First-principles data

Task: estimate the r²SCAN+rVV10//rev-vdW-DF2 result for HF_ads → F_ads + H_ads on the (100) surface of rhodium (remark: the same calculation in rev-vdW-DF2 missed its lab check).
Answer: activation barrier from the adsorbed reactant 0.31 eV and energy of the transition state relative to the gas-phase reactant 0.01 eV

Task: estimate the optB88-vdW//rev-vdW-DF2 result for the dissociation of adsorbed HCOOH into adsorbed CHOH and O on N(CH₃)₂-precovered Mo(321) (3.6 N(CH₃)₂ per nm²) (slab cell with a surface area of 1.11 nm²) (remark: the same calculation in rev-vdW-DF2 missed its lab check on clean surfaces' barriers).
Answer: activation barrier from the adsorbed reactant 0.47 eV and energy of the transition state less that on the clean surface, both relative to the gas 0.31 eV

Task: estimate the rev-vdW-DF2 result for bond scission in (CH₃)₂NNH₂* to give N(CH₃)₂* and NH₂* on Ir(111) with a pre-existing CH₂CHCH₂ adlayer of density 2.9 nm⁻² (slab cell with a surface area of 1.03 nm²) (remark: this method missed its lab check on clean surfaces' barriers; the layer rearranges into a higher form than its reference, and a lower one may exist).
Answer: activation barrier from the adsorbed reactant 0.20 eV and energy of the transition state less that on the clean surface, both relative to the gas 0.74 eV

Q: What does RPBE//rev-vdW-DF2 give for the reaction Ru(acac)3* → Ru(acac)2* + acac* on Ru(10-15) precovered with 5.9 O per nm² (1.69 nm² cell, acac: acetylacetonate) (remark: the layer rearranges into a higher form than its reference, and a lower one may exist; the search may have missed a lower arrangement of the layer; the reactant is unbound in this method, so this means little)?
A: The activation barrier from the adsorbed reactant is 0.50 eV.